Calculated properties

According to r2SCAN+rVV10, NbFeNiAs (No. 63) (remark: the magnetic order is undecided) has a largest atomic moment of 2.92 μB, a magnetisation of 0.68 T, a size of the spin polarisation at Fermi level of 10 % and a lead of parallel spins over the best other order of 1 meV per magnetic atom.